Computed values

1. Li2Se4W (space group I-4): r²SCAN+rVV10 volumetric mass density 4.77 g/cm^3, formation energy with respect to competing phases 151 meV atom⁻¹, cohesive energy 3.93 eV per atom
2. La3Ni (space group Pnma): GGA-PBEsol ΔH_f -0.2 eV per atom [experiment: formation enthalpy -52.1 kJ/mol]
3. hexagonal antiperovskite Ba3NSb, temperature: 600, bands: hse06, carriers: holes, doping: 19: derived from AMSET without the carriers' screening of phonons (r²SCAN's bands fitted to HSE06's, with spin-orbit coupling), and from the phonons' Boltzmann equation (r²SCAN+rVV10) dimensionless figure of merit at 600 K, optimized over hole concentration, with the phonon thermal conductivity scaled from 300 K 0.25
4. MgMnPd (space group P4/mmm): r²SCAN ΔH_f -0.4 eV per atom
5. BaGeHgSe4 (space group Ama2): r²SCAN+rVV10 ΔH_f -1.0 eV per atom
6. Al3Li(10-17) surface (space group R-3m): r²SCAN surface formation energy 0.8 J/m^2
7. manganese antimony nitride (space group P-4m2): r²SCAN maximum local magnetic moment 3.78 μB, saturation magnetic polarisation J_s 0.00 T, absolute DOS spin polarization at E_F 0.00 %, energy of the lowest non-ferromagnetic order relative to the ferromagnetic state -338 meV per magnetic atom [experiment: Mn3SbN (T1 tetragonal (c/a > 1), P4/mmm): ordered moment 0.3 μB (for Mn, Mn(III) site, neutron diffraction)]
8. LiO5V2 (space group Pnma): r²SCAN+U ΔH_f -2.4 eV per atom